Simulation summary

r2SCAN+rVV10 with HSE06 band edges predicts that Pm-3m TmTl(100) on Fm-3m MnSe(100) (remark: this method failed a lab check: a barrier's change between two metals on one substrate; 4f levels left out) has an n-SBH of 0.711 eV and a p-SBH of 1.49 eV.
r2SCAN+rVV10 with HSE06 band edges gives Fm-3m Ag(111) on 4H SiC(11-20), fit 2 (remark: this method failed a lab check: a barrier's change between two metals on one substrate) an n-SBH of 1.68 eV and a p-SBH of 1.46 eV.